Calculated properties

[RPBE//rev-vdW-DF2] Zn(C2H5)2* dissociation to Zn(C2H5)* + C2H5* on C2H5-precovered Ru(0001) (4.9 C2H5 nm⁻²), 1.02 nm² cell (remark: an adsorbed state may be short-lived; the layer has a lower arrangement that the search missed; the search may have missed a lower arrangement of the layer; no saddle, as the path falls straight to the products; the reactant is unbound in this method, so this means little): top of the proposed energy profile, referenced to the adsorbed reactant = 0.23 eV